restructured clean m-HfO₂(001) after adsorption of 0.9 HCl molecules per nm², surface area of 1.05 nm² per cell by HSE06//r²SCAN+rVV10 → highest occupied level of the slab's upper half (relative to vacuum) -8.52 eV, lowest unoccupied level of the slab's upper half (relative to vacuum) -2.47 eV
initially bare AlN(10-10), after adsorbing 8.6 H per nm², 0.93 nm² cell by HSE06//r²SCAN+rVV10 → highest occupied level of the slab's upper half (relative to vacuum) -7.31 eV, lowest unoccupied level of the slab's upper half (relative to vacuum) -2.18 eV
β-Si₃N₄(0001) precovered with 6.0 F/nm² and 6.0 NH/nm², with 2.7 N/nm² each then replaced by 3 F, surface area of 1.50 nm² per cell by r²SCAN+rVV10 (remark: a rebuilt layer, which a real surface needn't reach; this coverage is unstable against its neighbours, or a lower structure was missed) → highest occupied level of the slab's upper half (relative to vacuum) -7.13 eV, lowest unoccupied level of the slab's upper half (relative to vacuum) -1.60 eV